| crystal | space group | method | net magnetic moment μ [μ_B/atom] |
|---|---|---|---|
| B3ON2F | Cc | r²SCAN+rVV10 | 0.00 |
| Sc3PtIn2 | P-3m1 | r2SCAN | 0.00 |
| ReAu5Bi6Sb6 | P-3 | r2SCAN | 0.00 |
| RbZr2N3 | P-3m1 | r²SCANh | 0.00 |